Simulation summary

formula & symmetry & system & theory & change in volume [%] \\
\hline
trigonal In$_2$AlAsSb$_2$ & #156 & at a pressure of 6 GPa & DFT-PBEsol & -9.209 \\
tetragonal TaSbO$_5$ & #107 & at a pressure of 10 GPa & DFT-PBEsol & -7.598 \\
La2FeScO6 & P4/mmm & at 20 GPa & DFT-PBEsol & -8.615 \\
trigonal ordered GaP$_{0.5}$As$_{0.5}$ & #156 & at a pressure of 3 GPa & DFT-PBEsol & -3.540 \\
Al4C2Ge & R3m & at 8 GPa & DFT-PBE & -6.987 \\
RuMo2Si6 & P-3m1 & at 1.5 GPa & DFT-r2SCAN & -0.850 \\
rhombohedral Ta$_4$CN$_3$ & #166 & at a pressure of 5 GPa & DFT-PBEsol & -1.470 \\
Ta5W2C7 & R-3m & at 2.5 GPa & DFT-r2SCAN & -0.701 \\
rhombohedral ordered In$_{0.4}$Ga$_{0.4}$Al$_{0.2}$P & #160 & at a pressure of 1 GPa & DFT-PBE & -1.397 \\
rhombohedral IrCo$_3$GeSi$_3$ & #146 & at a pressure of 6 GPa & DFT-PBEsol & -2.373 \\
Pb2HfZrO6 & P4/mmm & at 2 GPa & DFT-PBEsol & -1.105 \\
K2CdHgCl6 & P4/mmm & at 3 GPa & DFT-PBEsol & -6.929 \\
trigonal AuInSeTe & #156 & at a pressure of 2 GPa & DFT-PBE & -4.568 \\
tetragonal BaCaTiNbO$_6$ & #99 & at a pressure of 15 GPa & DFT-PBE & -7.399 \\
tetragonal PbBiSbTe$_4$ & #119 & at a pressure of 2 GPa & DFT-r2SCAN & -4.516 \\
tetragonal Ba$_2$PbZr$_3$O$_9$ & #123 & at a pressure of 5 GPa & DFT-PBEsol & -2.806 \\
Hf3Ru3BiAsP & P-6 & at 5 GPa & DFT-PBEsol & -2.524 \\
tetragonal Ta$_2$O$_5$ (tantalum(V) oxide) & #139 & at a pressure of 2.5 GPa & DFT-PBE & -1.721 \\
trigonal ordered Sn$_{0.25}$Ge$_{0.5}$Si$_{0.25}$O$_2$ & #143 & at a pressure of 15 GPa & DFT-PBE & -20.31 \\
tetragonal Nd$_2$VCrO$_6$ & #123 & at a pressure of 8 GPa & DFT-PBE & -3.645 \\
hexagonal Y$_3$CF$_5$ & #189 & at a pressure of 6 GPa & DFT-r2SCAN & -7.276 \\
trigonal ordered K$_{1.5}$Na$_{0.5}$CrO$_4$ & #164 & at a pressure of 4.5 GPa & DFT-r2SCAN & -9.459 \\
trigonal Hf$_3$Nb$_3$C$_4$ & #156 & at a pressure of 7.5 GPa & DFT-r2SCAN & -3.871 \\
hexagonal MoReS$_2$Te$_2$ & #187 & at a pressure of 6 GPa & PBE+D3(BJ) & -8.544 \\